VKCs2Br6 (Fm-3m), at the lattice parameters of Cs2KVCl6 by LDA (remark: doubtful: the average over energy may be far from the value at the Fermi level itself, and can even change the other way) → density of states within about 0.2 eV of the Fermi energy 0.698 states/eV per atom
CoGe4 (P3121), at the lattice parameters of RuGe4 by r²SCAN → bulk elastic modulus 67 GPa